When trigonal Al$_2$PSe (P$\bar{3}$m1, no. 164) is calculated with r²SCAN+rVV10, the atomic volume is 22.9 Å^3/atom.
When hexagonal TlBa$_6$Ag$_3$Te$_{14}$ (P6$_3$/mcm, no. 193) is calculated with r²SCAN+rVV10, the atomic volume is 34.4 Å^3/atom.